Calculated properties

bare hexagonal La2O3(0001) surface, surface O atom (bonded to 3 La, and to Mo of the adsorbate; 0.3 Å above the adsorbate-free surface's top heavy atom) beside intact adsorbed MoO2Cl2, coverage 0.83 per nm² by r²SCAN ΔSCF on r²SCAN+rVV10 geometries (remark: its lab check passed, but had no case like this; a little less sure, as it converged slowly) => E_B(O 1s) (adsorbate-free surface E_vac = 0, calibrated to one experimental line) 534.91 eV
hydroxyl-covered wurtzite-type ZnO(0001) bearing 5.6 bridge-bonded OH groups per square nanometer, surface O atom (bonded to H and Zn, and to B of the adsorbate; donating an H bond to O; 0.6 Å above the adsorbate-free surface's top heavy atom) beside intact adsorbed BF3, coverage 0.92 per nm² by HSE06 ΔSCF on r²SCAN+rVV10 geometries (remark: its lab check passed, but had no case like this; the slab has an unscreened polarization field; the slab's own field lowers the top's lines by roughly 0.2 eV against the substrate's; a bond of the surface opens) => E_B(O 1s) (adsorbate-free surface E_vac = 0, calibrated to one experimental line) 534.96 eV, O 1s CLS relative to the substrate component 1.85 eV
bare, unpassivated (-111) surface of the monoclinic polymorph of ZrO2, surface O atom (bonded to 2 Zr, and to Mg of the adsorbate; level with the adsorbate-free surface's top heavy atom) beside intact adsorbed MgCp2, coverage 0.75 per nm² by HSE06 ΔSCF on r²SCAN+rVV10 geometries (remark: its lab check passed, but had no case like this; partly dissociated, with a bond stretched by over 18%) => E_B(O 1s) (adsorbate-free surface E_vac = 0, calibrated to one experimental line) 534.66 eV, O 1s CLS relative to the substrate component -0.52 eV
bare Cu(111), O atom (bonded to C and Si; one of 3 alike) of intact adsorbed Si(OEt)4, coverage 0.67 per nm² by PBEsol ΔSCF on r²SCAN+rVV10 geometries (remark: its lab check passed, but had no case like this) => E_B(O 1s) (E_F = 0, calibrated to one experimental line) 532.66 eV
hydroxyl-covered anatase TiO2(001) with a terminal OH density of 4.7 × 10¹⁴ cm⁻², surface O atom (bonded to Ti, and to Si of the adsorbate; accepting an H bond from O; 0.1 Å above the adsorbate-free surface's top heavy atom) beside the adsorbed product of the step O-H* + SiH2(NEt2)2 → O-SiH2(NEt2)* + HNEt2, coverage 0.78 per nm² by PBEsol ΔSCF on r²SCAN+rVV10 geometries (remark: its lab check passed, but had no case like this; the real surface's full reconstruction is left out; the product may have lower forms) => E_B(O 1s) (adsorbate-free surface E_vac = 0, calibrated to one experimental line) 536.33 eV, O 1s CLS relative to the substrate component 0.64 eV
bare, unpassivated (001) surface of the monoclinic polymorph of HfO2, O atom (bonded to H and C, and to Hf of the surface; donating an H bond to O) of intact adsorbed hexafluoroacetylacetone (enol), coverage 0.95 per nm² by r²SCAN ΔSCF on r²SCAN+rVV10 geometries (remark: its lab check passed, but had no case like this; the surface is metastable, as it has a lower form; at best metastable, as a reacted form is lower; a bond of the surface opens) => E_B(O 1s) (adsorbate-free surface E_vac = 0, calibrated to one experimental line) 538.46 eV, O 1s CLS relative to the substrate component 2.41 eV, initial-state O 1s chemical shift referenced to the substrate signal 1.62 eV, ΔBE_final(O 1s) vs. substrate peak 0.79 eV
Ru(0001), with a quarter layer of O in hcp hollows (2×2), surface O atom (bonded to 3 Ru, and to Ru of the adsorbate; 0.1 Å above the adsorbate-free surface's top heavy atom) beside reacted (benzene)(1,3-cyclohexadiene)ruthenium (split into C6H8Ru (on O and Ru) and C6H6 (with no bond to the surface)), coverage 0.99 per nm² by RPBE ΔSCF on r²SCAN+rVV10 geometries (remark: its lab check passed, but had no case like this; other products may be lower) => E_B(O 1s) (E_F = 0, calibrated to one experimental line) 530.72 eV
clean α-Al2O3(0001) surface, surface O atom (bonded to 3 Al, and to Si of the adsorbate; level with the adsorbate-free surface's top heavy atom) beside intact adsorbed SiH2, coverage 0.73 per nm² by HSE06 ΔSCF on r²SCAN+rVV10 geometries (remark: its lab check passed, but had no case like this; at best metastable, as a reacted form is lower) => E_B(O 1s) (adsorbate-free surface E_vac = 0, calibrated to one experimental line) 536.31 eV, O 1s CLS relative to the substrate component 1.07 eV